Calculated properties

crystal  symmetry  system  theory  remark  result
Si-N bond scission by aqueous H3PO4 in Si(OH)3-N(SiH3)2 (a model cluster for Si3N4)  -  microsolvated by 3 extra waters, 1 mol/L etchant, associative route  ωB97M-V/SMD//B3LYP-D4  this method missed its lab check  relative electronic energy of the pre-reactive complex (separated reactants set to zero) -43.9 kJ mol⁻¹; electronic energy of the first transition state (Si-O bond formation) relative to the separated reactants -13.5 kJ mol⁻¹; electronic energy of the adduct intermediate relative to the separated reactants -47.1 kJ mol⁻¹; electronic energy change from the isolated reactants to transition state 2 (Si-N bond dissociation) -44.6 kJ mol⁻¹; electronic energy of the exit-channel complex relative to the separated-reactant asymptote -72.9 kJ mol⁻¹
gaseous HSCH2CH2SH  -  name: 1,2-ethanedithiol  ωB97M-V//ωB97X-D3(BJ)  -  S 3p character of the vertically ionized orbital 89 %; C 2p character of the vertically ionized orbital 5 %; H 1s character of the vertically ionized orbital 4 %; RMS radius of the orbital vacated by vertical ionization 2.1 angstrom
bare (111)-oriented rhodium surface  -  surface Rh atom (bonded to H and 9 Rh, and to C of the adsorbate; level with the adsorbate-free surface's top heavy atom; one of 2 alike) beside reacted SiMe3(NHSiMe3) (split into C4H13NSi2 (on Rh) and 2 × CH3 (on Rh)), adsorbate coverage of 1.01 per nm²  r2SCAN ΔSCF on r2SCAN+rVV10 geometries  its lab check passed, but had no case like this; other products may be lower  Fermi-referenced Rh 3d5/2 XPS binding energy calibrated to a single measured peak 307.12 eV; rhodium 3d5/2 core-electron binding energy shift (ΔCEBE) from the same level in the substrate -0.10 eV; Rh 3d5/2 initial-state shift vs. the substrate line -0.20 eV; final-state contribution to the Rh 3d5/2 core-level shift relative to the substrate peak 0.10 eV
CHNH2 adsorbed on the Si-terminated NiSi2(111) surface  -  -  RPBE//rev-vdW-DF2  the same calculation in rev-vdW-DF2 missed its lab check  ΔE_f (vs. CH4(g), NH3(g), H2(g)) 2.09 eV
bare (111)-oriented copper surface  -  Cl atom (in Cl3MoO; bonded to Mo, and to Cu of the surface) of reacted MoOCl4 (split into Cl3MoO (on Cu) and Cl (on Cu)), adsorbate coverage of 1.14 per nm²  r2SCAN+rVV10  other products may be lower  Cl–Mo bond length 2.40 angstrom; adsorbate–surface Cl–Cu bond length 2.33 angstrom; z coordinate relative to the highest non-hydrogen atom of the slab without adsorbate 2.4 angstrom
bromine-passivated silicon (111) surface  -  reaction H2(g) + Br* → H* + HBr(g) (exchange with a surface group; the two bonds swap partners) at a surface Si atom, 1.15 nm² slab cell  RPBE//r2SCAN+rVV10  not checked against measurements; a higher saddle may lie on the way  E_a from the adsorbed state 1.17 eV; ΔE‡ measured from the infinitely separated reactants 2.39 eV; E_a,rev (from adsorbed products) 2.08 eV; E_a,overall incl. desorption (largest energy increase from any state to a later one) 2.39 eV
glassy Al2SiO5  -  one He atom, transition state at the bottleneck of one cell, in a ring of 2 Al, 3 Si and 5 O atoms, centered 1.67 Å from the nearest atom of the unperturbed glass, shortest contact He–O 2.08 Å  r2SCAN+rVV10  a learned potential made the glass  ω_harm of the guest (highest mode, fixed host) 700 cm⁻¹; ω_harm of the guest (2nd highest mode, fixed host) 440 cm⁻¹
reaction Al(C2H5)2(EtCp)* → Al(C2H5)2* + (EtCp)* on Al/Ni-terminated NiAl(110)  -  -  harmonic transition-state theory on rev-vdW-DF2  this method missed its lab check on barriers; a bond is so stretched that an adsorbate may be little more than its pieces; only an estimate, as no saddle converged  log10 of the forward rate constant in s⁻¹ at 200 °C 9.2; log10 of the forward rate constant in s⁻¹ at 300 °C 9.9; log10 of the forward rate constant in s⁻¹ at 400 °C 10.4
H2O(ad) + O(ad) → 2 OH(ad) on (110)-oriented W  -  -  rev-vdW-DF2  -  stretched O-H bond length in the TS geometry (bond breaking) 1.19 angstrom; H···O distance in the TS geometry (bond making) 1.23 angstrom; imaginary frequency of the transition state (magnitude, rigid slab) 908 cm⁻¹; net Bader charge of the adsorbate at the transition state -1.19 e; zero-point energy correction to the forward activation energy -0.10 eV
acetic acid adsorbed on fluorinated bixbyite Y2O3(111), with 3.1 bridging F per nm²  -  non-dissociative adsorption, θ = 0.52 nm⁻²  rev-vdW-DF2//r2SCAN+rVV10  not checked against measurements; at best metastable, as a reacted form is lower in r2SCAN+rVV10  E_ads (negative for stable adsorption) -1.29 eV
amorphous indium gallium zinc oxide with an atomic ratio of In:Ga:Zn = 2:1:2  -  Zn atom (bonded to 5 O; 3.92 Å from the defect) at an O vacancy holding one H (charge +1; as H on metal; the missing O was bonded to 2 In and 2 Zn; nearest metals In at 2.1 Å, In at 2.3 Å, Zn at 2.5 Å, Zn at 3.1 Å and In at 3.7 Å)  r2SCAN  not checked against measurements; a learned potential made the glass; without the cell's charged background, about 0.2 eV higher per unit of positive charge; with the core hole its sign may differ  initial-state Zn 1s core-level binding energy shift relative to the Zn average in the defect-free film 0.33 eV; Zn 1s binding energy shift in the initial-state approximation, relative to the same atom without the defect 0.07 eV
gaseous HCl  -  name: hydrogen chloride  ωB97M-V//ωB97X-D3(BJ)  the ion is at best metastable  H 1s character of the added electron's orbital in the dissociated anion 57 %; Cl 3p character of the added electron's orbital in the dissociated anion 34 %; fraction of the fragmented anion's excess-electron orbital lying outside the occupied free-atom shells 8 %; r_rms of the excess-electron orbital (fragmented anion) 1.8 angstrom
monoclinic HfO2  -  Ti-vacancy pair (Ti_{Hf}–V_{O}), charge 0, spin 1, on the O site with 3 Hf at a mean 2.08 Å, about C1 symmetry, nucleus: O with 3 Hf at 2.05 to 2.10 Å, 3.65 Å from the atom with the most spin  DD-PBE0 on HSE06 geometries  -  ¹⁷O isotropic hyperfine coupling constant -3.93 MHz; uniaxial hyperfine constant b of the oxygen-17 nucleus (A∥ = a + 2b) -1.29 MHz; C_Q(¹⁷O) 0.75 MHz; net spin within the atom's Voronoi cell 0.034 electrons
capacitor at V = 0 (film: wurtzite Al0.67Sc0.33N (0001), both electrodes: HfN (111) with N termination)  -  ferroelectric: 8 cation layers, single domain, ordering: zigzag minority-cation chains, electrodes: rock-salt HfN strained to the ferroelectric, interfaces: abrupt  r2SCAN+rVV10  not checked against measurements; an electrode reconstructed  out-of-plane polarization at the film center normalized to the bulk value 95 %
the (203)[010] symmetric tilt grain boundary in C11b MoSi2  -  -  PBEsol  not checked against measurements  GBE (grain boundary energy) 2.138 J/m^2
Sn-doped tetragonal ZrO2 (P42/nmc) with 37.5% of the cation sites substituted  -  zero pressure, one Zr20Sn12O64 SQS  HSE06  not checked against measurements; the tetragonal cell is distorted, and is tetragonal only on average  theoretical band gap (counting any defect levels) 4.98 eV
reaction [SnF4(OH)2]²⁻ + HF ⇌ [SnF5(OH)]²⁻ + H2O in aqueous solution  -  -  LC-ωPBE-D3(BJ)/SMD//B3LYP-D4 with no outer waters  not checked against measurements, and ωB97M-V/SMD's mean absolute error on binding constants is 8.1 log units  log K at 25 °C 9.2
polar orthorhombic (Pca21) Hf0.5Zr0.5O2 with Sn on 6.25% of the cation sites and uncompensated vacancies on 3.12% of the O sites  -  stress-free, one quasi-random Hf15Zr15Sn2O62 cell, uniform polarization reversal through the tetragonal structure  r2SCAN+rVV10  the tetragonal structure is distorted  mean anion–cation relative displacement 0.469 angstrom; path-averaged dynamical charge of the anion -2.03 e
amorphous InGaZnO4 (cooled at 270 K/ps)  -  In atom (bonded to 5 O; to 6 O without the defect; 2.97 Å from the defect) at an O vacancy (charge +2; the missing O was bonded to 2 In, 1 Ga and 1 Zn; nearest metals In at 2.3 Å, Zn at 2.5 Å, In at 3.0 Å, Ga at 3.3 Å and Ga at 3.4 Å)  LAK on r2SCAN geometries  such values missed their lab check, which had only other elements; a learned potential made the glass; includes a lasting rearrangement of the glass  C_Q (e²qQ/h) of ¹¹⁵In -133 MHz
amorphous indium gallium zinc oxide with an atomic ratio of In:Ga:Zn = 3:1:1  -  In atom (bonded to 6 O at 2.12 to 2.28 Å), undefected host, quenched structure no. 4  r2SCAN  such values missed their lab check, which had only other elements; a learned potential made the glass  C_Q (e²qQ/h) of ¹¹⁵In 153 MHz; quadrupole asymmetry parameter η 0.69
Ti at the Σ3 CSL twist boundary on the (110) plane of bcc Mo  -  taking the place of molybdenum atoms, 2.37 solute atoms per square nanometre  r2SCAN + Landauer transport  this method missed its lab check on pure metals' clean boundaries; the solute hardly binds there; the solute's site lies off the boundary plane; may not be converged  solute-induced increase in specific grain boundary resistance 0.091 fΩ m²; specific resistance 0.851 fΩ m²; mean electron reflection probability 49.6 %; area-normalised Landauer conductance, G/A 0.5831 ×10¹⁵ S/m²
clean TiN(100) slab  -  Cl atom (bonded to Si, and to Ti of the surface; one of 4 alike) of intact adsorbed SiCl4, adsorbate coverage of 0.86 per nm²  r2SCAN ΔSCF on r2SCAN+rVV10 geometries  not checked against measurements; at best metastable, as a reacted form is lower  BE(Cl 2p3/2) + Φ(adsorbate-free surface) − BE(Cl 2p3/2, Cl bonded to Si in SiCl4 gas) -4.36 eV; Cl 2p3/2 CLS in the initial-state approximation, relative to Cl bonded to Si in gas-phase SiCl4, after addition of the adsorbate-free slab's work function -1.49 eV; core-hole screening part of the Cl 2p3/2 CLS relative to Cl bonded to Si in an isolated SiCl4 molecule, with the pre-adsorption surface work function added to the binding energy -2.87 eV
zinc-blende SiGe  F-43m  interstitial B, an ordered alloy, charge 0, spin 1/2, about Cs symmetry, nucleus: Ge with 4 Si at 2.41 to 2.47 Å, 3.47 Å from the atom with the most spin  DD-PBE0 on HSE06 geometries  this charge is never the stable one; the isotropic part lacks core polarization  ⁷³Ge Fermi contact hyperfine interaction -22.1 MHz; anisotropic ⁷³Ge hyperfine coupling constant b (A∥ = a + 2b) 0.49 MHz
wurtzite AlN  -  Ge-Si pair (Ge_{Al}–Si_{Al}), most stable geometry for each charge state  r2SCAN  the pair may not be bound; not checked against measurements  lowest principal value of the elastic dipole tensor for q = +2, E_F = E_VBM (positive = expansive) -10.0 eV; P_2 (principal elastic dipole components ordered P_1 ≤ P_2 ≤ P_3, positive = expansive), q = +2, E_F = E_VBM -9.8 eV; highest principal component of the elastic dipole tensor, P_max (charge state +2, Fermi level at the valence band maximum, positive for expansion of the host) 10.0 eV
gaseous CH3OO  -  name: methylperoxyl radical  CCSD(T)//ωB97X-D3(BJ)  -  adiabatic electron affinity EA_ad 1.13 eV
amorphous indium gallium zinc oxide with an atomic ratio of In:Ga:Zn = 5:1:3  -  O atom (bonded to 2 In and 1 Zn; to 2 In, 1 Ga and 1 Zn without the defect; 1.68 Å from the defect) at an O vacancy holding one H (charge +1; as H on metal; the missing O was bonded to 3 In and 1 Zn; nearest metals In at 2.0 Å, In at 2.2 Å, Zn at 2.2 Å, In at 2.7 Å and In at 3.5 Å)  r2SCAN  not checked against measurements; a learned potential made the glass; without the cell's charged background, about 0.2 eV higher per unit of positive charge; with the core hole its sign may differ  initial-state O 1s core-level binding energy shift relative to the O average in the defect-free film 0.13 eV; O 1s binding energy shift in the initial-state approximation, relative to the same atom without the defect 0.16 eV
intermetallic Al2Ca  #227  random vacancies on the Al sublattice, Al-site fraction 9%, overall site fraction 5.9/100  PBEsol  -  typical d_NN(Ca–Ca) 3.42 angstrom; typical separation of Ca from its nearest Al neighbour 3.26 angstrom; typical d_NN(Al–Al) 2.78 angstrom
α-quartz SiO2(10-10) with 7.6 vicinal silanols per nm²  -  etch step (*O)3Si(OH) + HF(g) → (*O)3SiF + H2O(g) (HF replacing OH), periodic slab with a lateral area of 1.31 nm²  rev-vdW-DF2//r2SCAN+rVV10  not checked against measurements  ΔE_ads prior to reaction (< 0 when bound) -0.63 eV; relative energy of the separated products (separated reactants = 0) 0.08 eV; ΔE_rxn from isolated reactants to adsorbed products (before desorption) -0.69 eV; desorption energy of the gas-phase product 0.77 eV
a-Si3N4 with 4.3 NH2/nm² and 4.3 NH/nm²  -  dicarbonyl(cyclopentadienyl)(ethyl)ruthenium adsorbed, lateral cell area: 1.16 nm²  transition-state theory on r2SCAN+rVV10  not checked against measurements; one patch of a glass that a learned potential made; the slab has a lower form  k_B T² d ln k_des/dT for molecular desorption at 250 °C 0.70 eV; log10(A_des / s⁻¹) for molecular desorption at 250 °C 17.7; log10 k_des (k_des in s⁻¹) for desorption of the intact molecule at 150 °C 9.3; log10 k_des (k_des in s⁻¹) for desorption of the intact molecule at 250 °C 10.9; log10 k_des (k_des in s⁻¹) for desorption of the intact molecule at 350 °C 12.0; log10 k_des (k_des in s⁻¹) for desorption of the intact molecule at 450 °C 12.7
an isolated pair of neutral Mg and Sc atoms  -  lowest electronic state found, spin-unrestricted  scalar-relativistic r2SCAN  spin-contaminated, so the true ground state's may differ  net unpaired electron count at an internuclear distance of 1.8 Å 1; net unpaired electron count at an internuclear distance of 2 Å 1
gas-phase fragmentation of CF3CF=CHF into CF3CFCH and atomic fluorine  -  parent molecule: (Z)-1,2,3,3,3-pentafluoropropene  r2SCAN-D4//ωB97X-D3(BJ)  not checked against measurements  BDE(0 K) 5.10 eV
elementary step PF3* + * → PF2* + F* on Ru(0001)  -  -  harmonic transition-state theory on optB88-vdW//rev-vdW-DF2  the same calculation in rev-vdW-DF2 missed its lab check on barriers  log10 of the forward rate constant in s⁻¹ at 200 °C 2.9; log10 of the forward rate constant in s⁻¹ at 300 °C 4.6; log10 of the forward rate constant in s⁻¹ at 400 °C 5.8; log10 of the reverse rate coefficient in s⁻¹ per surface site at 300 °C, for unit coverages of the reacting species 4.0; log10 of the reaction probability per gas-surface collision at 300 °C 0.0